DFT results

CuLiClBr in P3m1, no. 156, (11-20) facet, 15.5 Å slab; PET-OMAD-S (machine-learned potential); surface formation energy 0.04 J/m2
hafnium oxide in P42/nmc, no. 137, (100) facet, 8.9 Å slab; rev-vdW-DF2 (remark: doubtful: it includes the strain energy of another functional's geometry); surface formation energy 1.80 J/m2
NiWO4 in P2/c, (001) surface, 7.4 Å film; PBE; surface formation energy 1.17 J/m2
RuNiSi2 in P21, (100) surface, 9.1 Å film; PBE (remark: doubtful: it includes the strain energy of another functional's geometry); surface formation energy 2.38 J/m2
InLiF4 in Pbcn, no. 60, (010) facet, 5.9 Å slab; PBEsol+D3 (remark: doubtful: it includes the strain energy of another functional's geometry); surface formation energy 0.61 J/m2
L10 InMg, (110) facet, 18.3 Å slab; WC (remark: doubtful: it includes the strain energy of another functional's geometry); surface formation energy 0.66 J/m2
B1 potassium hydride, (001) facet, 11.2 Å slab; r2SCAN+D3(BJ) (remark: doubtful: it includes the strain energy of another functional's geometry); surface formation energy 0.23 J/m2
orthorhombic PtSi in Pnma, (010) surface, 7.2 Å film; PBE (remark: doubtful: it includes the strain energy of another functional's geometry); surface formation energy 1.44 J/m2
SnKCsCl6 in F-43m, no. 216, (110) facet, 11.1 Å slab; PBE+D3(BJ) (remark: doubtful: it includes the strain energy of another functional's geometry); surface formation energy 0.17 J/m2
FeNiB2 in Amm2, (010) surface, 8.4 Å film; PBE (remark: doubtful: it includes the strain energy of another functional's geometry); surface formation energy 2.84 J/m2
Pb2STe in R-3m, no. 166, (11-20) facet, 4.4 Å slab; SevenNet-l3i5 (machine-learned potential); surface formation energy 0.15 J/m2
D03 GaFe3, (110) facet, 6.0 Å slab; MACE-MPA-0 (machine-learned potential); surface formation energy 1.87 J/m2
Cd2ZnTe3 in P3m1, (11-20) surface, 6.8 Å film; AM05 (remark: doubtful: it includes the strain energy of another functional's geometry); surface formation energy 0.25 J/m2
germanium monosulfide in R3m, no. 160, (11-20) facet, 3.8 Å slab; PBEsol (remark: doubtful: the cells may differ in a second way, such as a distortion that only some of them made, so their differences needn't come from the stated change); surface formation energy 0.24 J/m2
PbSnGe2 in P3m1, no. 156, (11-20) facet, 8.9 Å slab; PBE; surface formation energy 0.48 J/m2
TiGeSi in P21/c, (010) surface, 9.8 Å film; r2SCAN (remark: doubtful: it includes the strain energy of another functional's geometry); surface formation energy 1.87 J/m2